Calculated properties

Task: estimate the PBEsol result for CaAlYZn in P4mm.
Answer: bulk modulus 50 GPa

Q: What does r2SCAN+D4 give for TlLiCs2Cl6 in Fm-3m?
A: The volume is 28 Å³ per atom.

Task: estimate the optB88-vdW result for GaInNa2S4 in I-4.
Answer: volume 25 Å³ per atom

Task: estimate the revTPSS result for ceria (ceric oxide) in Fm-3m (-3% (110) biaxial strain).
Answer: energy relative to the unstrained cell 23.79 meV/atom and mean in-plane stress, positive in tension -9.421 GPa

Q: What does HSE06 give for AlIn3ScN5 in R3m (+2% uniaxial deformation along [1-100])?
A: The lowest optical phonon at the zone centre (negative if imaginary) is 56.87 cm⁻¹.

Task: estimate the vdW-DF-C09 result for ScHBr2 in P6_3/mmc.
Answer: volume 19 Å³ per atom

Task: estimate the r2SCAN result for Ca2ZnCd3Ga2Al2 in C2 (+1.5% shear strain between [001] and [010]).
Answer: density of states within about 0.2 eV of the Fermi level 0.317 states/eV per atom, energy relative to the unstrained cell 0.417 meV/atom and shear stress 0.453 GPa

Q: What does r2SCAN give for Zn2IrSr in R3m?
A: The volume is 22 Å³ per atom.

Q: What does r2SCAN give for VGeO4 in I-4 (-2% uniaxial deformation along [001]) (remark: without LO-TO splitting)?
A: The highest zone-center phonon frequency is 908 cm⁻¹.

Q: What does DD-RSH-CAM give for AlAsSiSe in P3m1?
A: The calculated smallest direct gap is 2.654 eV.

Task: estimate the r2SCAN result for Ruddlesden–Popper Hf2Ba3S7 in I4/mmm.
Answer: mean electron effective mass 0.28 electron masses

Q: What does r2SCAN give for Pb4SSe2Te in P2/m?
A: The lowest optical phonon at the zone centre (negative if imaginary) is -48.95 cm⁻¹.